DFT results

According to ωB97M-V/C-PCM//B3LYP-D4, the aqueous cleavage of the Sn-O bond of Sn(OH)3-OZn(OH)(H2O)2 (a cluster model of an oxide of In, Ga, Zn or Sn, such as IGZO or ITO) by oxalic acid (3 further explicit waters, etchant at 1 mol/L, a path on which the metal first binds the new group) (remark: this method missed its lab check; the metal has fewer neighbors than in many solids, so may react far more easily than its film; the metal may hold too few waters; ωB97M-V's barriers on metals are below measured ones; forms with a further bridge, which can be much lower, were left out) has a Gibbs free energy of activation ΔG‡ at 25 °C for the greatest climb from the reactants or any previously reached minimum of 85.7 kJ mol⁻¹ and a log10(k_Eyring/s⁻¹) per bond at 25 °C with 1 mol/L etchant of -2.2.

According to RPBE//rev-vdW-DF2, the reaction Ir(Cp)* + O* → Ir(cyclo[CCHCHCHCH])* + OH* on Ir(100) has an activation energy relative to the separately adsorbed reactants of 1.82 eV.

At the HSE06 level, a nearest-neighbor S(N)–B(Al) pair in wurtzite aluminum nitride in No. 186 (charge 0, spin 1/2, about Cs symmetry, nucleus: Al with 4 N at 1.87 to 1.93 Å, 3.09 Å from the atom with the most spin, mean of 2 alike) (remark: this charge is never the stable one) shows a Voronoi spin population of the atom of 0.013 electrons, a s-orbital spin population in the atom's PAW sphere of 0.002 electrons, a l = 1 component of the spin population in the atom's PAW sphere of 0.002 electrons and a d-orbital spin population in the atom's PAW sphere of 0.002 electrons.

According to r2SCAN+rVV10, a polar o-phase (Pca21) Hf0.5Zr0.5O2 (001) film with 6 layers of metal ions and vacuum on both sides (polar axis c, Hf and Zr in alternate planes, 1×2 cell, with 1 × (O²⁻ added on the positive face and O²⁻ taken off on the negative face) per 53 Å² cell) (remark: not checked against measurements; it may have no barrier to the lower form; rough, as the bare film leaves this phase; only metastable) has a total-energy difference from the pristine slab per charge pair introduced at the surfaces (negative = stabilizing) of 2.815 eV.